Simulation summary

Q: What does DFT-PBEsol give for Mg3Zn3S2Te4 (Cm)?
A: The conduction-band effective mass is 0.16 m0.

Task: estimate the optB88-vdW result for CaGa2S2Se2 (Cccm).
Answer: conduction-band effective mass 0.45 m0

Task: estimate the r2SCAN+SOC result for LaAlTe2 (#6).
Answer: conduction-band effective mass 0.43 m0

Task: estimate the DFT (LDA) result for AsS5F (P1).
Answer: conduction-band effective mass 0.74 m0

Q: What does DFT-PBEsol give for Cd5ZnSSe5 (#146)?
A: The conduction-band effective mass is 0.07 m0.

Q: What does MS-B86bl give for Pb3TeO4I2 (Amm2)?
A: The conduction-band effective mass is 0.45 m0.

Q: What does DFT-r2SCAN give for rubidium hexafluoroiridate(V) (#166) (remark: doubtful)?
A: The conduction-band effective mass is 6.93 m0.

Q: What does rev-vdW-DF2 give for Li2SnI6 (#148)?
A: The conduction-band effective mass is 1.17 m0.

Q: What does BLYP give for Na2CdS2 (P3m1)?
A: The conduction-band effective mass is 0.17 m0.

Q: What does DFT (LDA) give for AgHI2 (I4/mcm)?
A: The conduction-band effective mass is 0.13 m0.

Task: estimate the DFT-r2SCAN result for SrCa2N2 (#164).
Answer: conduction-band effective mass 0.28 m0

Q: What does DFT-r2SCAN give for BaSbAsO6 (#149)?
A: The conduction-band effective mass is 0.45 m0.